DFT results

Compound  Symmetry  System  experiment  Theory  Remark  Result
Pt5CuP  P4/mmm  -  -  DFT-PBEsol  -  volume 14.6 Å³ per atom
As₂BrCa₄H  R3m, No. 160  R3m-ordered, unlike-pair fraction 30%  -  DFT-PBEsol  doubtful: the cell's symmetry or starting geometry may have kept it from a lower structure  formation energy -1.11 eV per atom
P₂Se₃  P3̄m1, No. 164  -  -  DFT-r2SCAN  doubtful: it includes the strain energy of another functional's geometry  formation energy 0.10 eV per atom
rock-salt YTe  Fm-3m  -  -  DFT-HSE06  -  density of states within about 0.2 eV of the Fermi level 0.487 states/eV per atom; mean Fermi velocity 9.414 10⁵ m/s
LiNbO3-type MgO₃Ti  R3c, No. 161  (0001) in-plane biaxial strain of +2%  unstrained MgO3Ti (geikielite, R-3): band gap = 3.7 eV  DD-RSH-CAM  -  computed band gap 6.60 eV
MgZr3Ir2NiZn2  Amm2  -  -  PBEsol+DMFT  -  largest lasting moment of a d shell in the paramagnet 0.027 μB; largest instantaneous moment of a d shell 0.905 μB; mass enhancement of the quasiparticles 1.024
Pt3S2Te2Se2  -  sheet, -1% biaxial strain in its plane  -  DFT-PBEsol  -  energy relative to the unstrained cell 2.637 meV/atom; mean in-plane stress, positive in tension -0.950 N/m
N-Nb₂O₅  -  -  Nb2O5 (phase not stated): band gap = 3.4 eV (approximate)  HISS  -  computed band gap 3.80 eV
MoFeGa  I4mm  -  -  DFT (LDA)  doubtful: it includes the strain energy of another functional's geometry  formation energy -0.15 eV per atom
chalcopyrite As₂CdSn  -  (001) in-plane biaxial strain of -1.5%  -  AM05  -  volume 28.3 Å³ per atom
OV₆  P3̄1m, No. 162  -  -  TM  -  density of states within about 0.2 eV of the Fermi level 1.430 states/eV per atom
C₁₆H₄Cl₄N₄  P1̄, No. 2  (001) in-plane biaxial strain of +1%  -  PBE0  -  computed smallest direct gap 3.039 eV
Ca₂HgI₂O₂  C2/m, No. 12  in the Ca₂HgO₂Br₂ lattice  -  DFT-r2SCAN  -  mean distance to the nearest neighbour 2.436 Å; mean distance from the I site to its 18 nearest neighbours 3.597 Å
Ag₂Cu₂Pd₅Sn₃  Imm2, No. 44  -  -  HISS  -  density of states within about 0.4 eV of the Fermi level 0.276 states/eV per atom
Ge₃H₃O₆Sc  R3m, No. 160  -  -  DFT-PBEsol  -  hole mass (harmonic mean over directions) 3.409 m_e
MoCrPt6  P4/mmm  +1% biaxial strain in the (100) plane  -  BEEF-vdW  -  density of states within about 0.2 eV of the Fermi level 0.877 states/eV per atom; spin polarisation near the Fermi level 47.01 %; largest spin moment on one atom 3.240 μB
Hg₂Te₃Zn  P3̄m1, No. 164  -  -  DFT-r2SCAN  -  volume 26.6 Å³ per atom
BI3  P63/m  at 8 GPa  -  HSE06+D3  -  elastic constant C33 67.22 GPa; elastic constant C44 16.17 GPa; Poisson's ratio (Hill average) 0.273
Co₄Ti₅W  P4/mmm, No. 123  -  -  DFT-PBEsol  -  density of states within about 0.2 eV of the Fermi level 1.021 states/eV per atom
CrNaSe₂  P3̄m1, No. 164  at p = 4.5 GPa  -  DFT-HSE06  -  computed band gap 1.52 eV
C₆H₃F₃  C2/c, No. 15  at p = 3 GPa  -  rVV10  doubtful  hole mass (harmonic mean over directions) 5.774 m_e
B2 NiMn  Pm-3m  +1% biaxial strain in the (001) plane  -  PBEsol+SOC  -  net magnetic moment 2.14 μB per atom
CdSr2MoO5  Immm  -  -  vdW-DF2  -  mean electron effective mass 1.31 electron masses
CrMnP₂  P6₃/mmc, No. 194  in the MnWP₂ lattice  -  DFT-r2SCAN  -  net magnetic moment 1.22 μB per atom